{"compound": "oxygen vacancy in amorphous InGaZnO4 (cooling rate 270 K/ps)", "system": "model 8 (168 atoms/cell)", "method": "HSE06 (relaxed in HSE06) + transition-state theory with r²SCAN prefactors", "remark": "a learned potential made the glass; not checked against measurements; corrected for the glass's own relaxation", "E_a of defect diffusion in charge state +2, 100–400 °C [eV]": 1.11}
{"compound": "O vacancy in amorphous Ga–Zn–O with a cation ratio Ga:Zn of 1:5", "system": "model 6 (150 atoms/cell)", "method": "HSE06 (relaxed in HSE06) + transition-state theory with r²SCAN prefactors", "remark": "a learned potential made the glass; not checked against measurements; corrected for the glass's own relaxation", "E_a of defect diffusion in charge state +2, 100–400 °C [eV]": 1.68, "log10 of the diffusion pre-exponential factor D_0 in cm²/s, charge state +2, 100 to 400 °C": 0.9}
{"compound": "hydrogen interstitial defect in amorphous In-Si-Zn oxide of metal composition In:Si:Zn = 3:1:2", "system": "model 6 (145 atoms/cell)", "method": "r²SCAN + transition-state theory", "remark": "a learned potential made the glass; the activation energy is too high, to judge by measurements on In-Ga-Zn oxides", "E_a of defect diffusion in charge state +1, 100–400 °C [eV]": 0.96, "log10 of the diffusion pre-exponential factor D_0 in cm²/s, charge state +1, 100 to 400 °C": -2.3}
{"compound": "H interstitial in an amorphous In-Mg mixed oxide (In:Mg = 5:1 by moles of metal)", "system": "average over samples", "method": "HSE06 + transition-state theory with r²SCAN prefactors", "remark": "a learned potential made the glass; the activation energy is too high, to judge by measurements on In-Ga-Zn oxides", "E_a of defect diffusion in charge state +1, 100–400 °C [eV]": 1.22}